Computed values

* SnMn$_{2}$ZnO$_{6}$ (space group R3, No. 146): r2SCAN+U and HSE06 electronic part of the relative permittivity (ε$_{el}$) 6.49, ionic dielectric constant ε$_{ion}$ 10.0, index of refraction 2.55, birefringence 0.092, sub-bandgap reflectance 0.190, clamped-ion polarisability 16.8 Å³ per formula unit
* zinc-blende BP (space group F-43m): r2SCAN meta-GGA powder d$_{eff}$ 8.70 pm/V, d$_{max}$ for E(2ω) ∥ E(ω) 11.9 pm/V, index of refraction 2.957, Miller coefficient 0.019 pm/V [expt.: refractive index 3.3 (at 496 nm, 298 K, Brewster angle)]
* Mg2SnSiP4 (space group I-4), Si 2p core level, reference: silicon, in space group 227: r2SCAN meta-GGA BE relative to the VBM 99.56 eV, ΔBE 0.77 eV, initial-state contribution to the binding energy shift 0.50 eV, final-state part of the XPS binding energy shift 0.27 eV
* In$_{4}$PtPdBa$_{2}$ (space group Amm2, No. 38): PBEsol + SOC phonon energy ħω below which 50% of the resistivity ρ(77 K) arises 8.3 meV
* CoBa$_{2}$Si$_{2}$O$_{7}$ (space group P$\bar{4}$2$_{1}$m, No. 113), at a temperature of 600 K: r2SCAN+U heat-carrier mean free path (median) 22 nm, v$_{median}$ of heat-carrying phonons 2.5 km s⁻¹, median τ of heat-carrying phonons 9.1 ps
* SnAgLaSe$_{3}$ (space group P2$_{1}$/m, No. 11): r2SCAN+rVV10 (remark: without LO-TO splitting) highest Γ-point phonon frequency 168 1/cm
* CuGa3As2Te2 (space group P-4m2), electrons: HSE06 + SOC S (900 K, doping 1e+18 cm⁻³) -491 μV K⁻¹, S (900 K, doping 1e+19 cm⁻³) -316 μV K⁻¹, S (900 K, doping 1e+20 cm⁻³) -157 μV K⁻¹
* InCl3 (space group C2/m), electrons: HSE06 + SOC S (300 K, doping 1e+18 cm⁻³) -407 μV K⁻¹, S (300 K, doping 1e+19 cm⁻³) -216 μV K⁻¹, S (300 K, doping 1e+20 cm⁻³) -71 μV K⁻¹, S (300 K, doping 1e+21 cm⁻³) -40 μV K⁻¹